First-principles data

PBEsol gives Al_{Si} in alpha-zirconium monosilicide (biaxial ε∥ = -1.6% on (001), 12.5% Al) a unit-cell parameter a of 6.837 angstrom, a lattice parameter b of 3.715 angstrom, a c-axis lattice parameter of 5.367 angstrom, an average nearest-neighbor distance at the 9-coordinate dopant site of 2.715 angstrom and a per-atom volume change ΔV/V0 of 0.933 %.

PBEsol gives Al_{Si} in elemental silicon-I (1/32 substitution) a unit-cell parameter a of 5.450 angstrom, an average nearest-neighbor distance at the 4-coordinate dopant site of 2.425 angstrom and a per-atom volume change ΔV/V0 of 0.775 %.

rev-vdW-DF2 gives CdMnCl4 (P2/m) a unit-cell parameter a of 6.200 angstrom, a lattice parameter b of 3.754 angstrom, a c-axis lattice parameter of 6.540 angstrom, a density of 3.599 g/cm3, an avg. NN distance rNN of 2.557 angstrom and a lattice parameter β (conventional cell) of 110.4 °.

PBEsol predicts that LiGaC (F-43m) (remark: doubtful) has a unit-cell parameter a of 4.933 angstrom, an avg. NN distance rNN of 2.136 angstrom and an avg. distance from Ga to its 4 NNs of 2.136 angstrom.

PBEsol predicts that Al_{B} in AlB2-type hafnium diboride (1-in-16 doping, with +1.6% equibiaxial strain parallel to (0001)) has a unit-cell parameter a of 3.176 angstrom, a c-axis lattice parameter of 3.486 angstrom, an average nearest-neighbor distance at the 3-coordinate dopant site of 1.982 angstrom and a per-atom volume change ΔV/V0 of 1.869 %.

PBE predicts that Si substituting for P in zircon-type ScPO4 (I41/amd) (1 in 6) has a unit-cell parameter a of 6.677 angstrom, a c-axis lattice parameter of 5.867 angstrom, an average nearest-neighbor distance at the 4-coordinate dopant site of 1.635 angstrom and a per-atom volume change ΔV/V0 of 0.871 %.

r2SCAN+D3(BJ) predicts that In_{Mg} (site 2 of 3) in MgSnO2 (Pm) (1/6 substitution) has a unit-cell parameter a of 5.952 angstrom, a lattice parameter b of 4.026 angstrom, a c-axis lattice parameter of 8.574 angstrom, an average nearest-neighbor distance at the 4-coordinate dopant site of 2.325 angstrom and a per-atom volume change ΔV/V0 of 0.799 %.

LDA gives Sn_{Al} (site 1 of 3) in aluminum(III) oxide (R-3) (1/16 substitution) a unit-cell parameter a of 4.867 angstrom, a c-axis lattice parameter of 13.45 angstrom, an average nearest-neighbor distance at the 6-coordinate dopant site of 2.140 angstrom and a per-atom volume change ΔV/V0 of 4.588 %.

r²SCAN predicts that Al_{Mg} in MgYTl (P-62m) (with 16.7% aluminum) has a unit-cell parameter a of 7.506 angstrom, a c-axis lattice parameter of 4.606 angstrom, an average nearest-neighbor distance at the 12-coordinate dopant site of 3.250 angstrom and a per-atom volume change ΔV/V0 of -1.054 %.

PBEsol gives wurtzite aluminium arsenide a unit-cell parameter a of 4.011 angstrom and a c-axis lattice parameter of 6.582 angstrom.

When AlN (P63mc) is measured, a = 3.112, c = 4.982 Å (wurtzite). r²SCAN predicts that wurtzite aluminium nitride has a unit-cell parameter a of 3.107 angstrom and a c-axis lattice parameter of 4.979 angstrom.

PBEsol predicts that ordered Si1.5Ge1.5N4 (Pm) has a unit-cell parameter a of 7.844 angstrom, a lattice parameter b of 3.006 angstrom and a c-axis lattice parameter of 7.872 angstrom.

PBEsol gives Hf8C5 (R-3m) a unit-cell parameter a of 6.507 angstrom and a c-axis lattice parameter of 15.86 angstrom.

PBE+D3(BJ) gives In_{Hf} (site 5 of 5) in ordered HfSe1.2Te0.8 (P3m1) (with 6.67% indium) a unit-cell parameter a of 3.785 angstrom, a c-axis lattice parameter of 31.70 angstrom, an average nearest-neighbor distance at the 6-coordinate dopant site of 2.964 angstrom and a per-atom volume change ΔV/V0 of 1.159 %.

PBE predicts that Pb substituting for Ga (site 2 of 3) in In3Ga3Al2As8 (P3m1) (1 in 9) has a unit-cell parameter a of 4.200 angstrom, a c-axis lattice parameter of 27.54 angstrom, an average nearest-neighbor distance at the 4-coordinate dopant site of 2.790 angstrom and a per-atom volume change ΔV/V0 of 1.630 %.

PBE gives Fe_{Co} in PtCoO2 (R-3m) (ε_biaxial = -2.25%, strain plane (0001) in the ordered-cell basis, Fe doping level 25%) a unit-cell parameter a of 2.788 angstrom, a c-axis lattice parameter of 18.18 angstrom, an average nearest-neighbor distance at the 6-coordinate dopant site of 1.899 angstrom and a per-atom volume change ΔV/V0 of 0.385 %.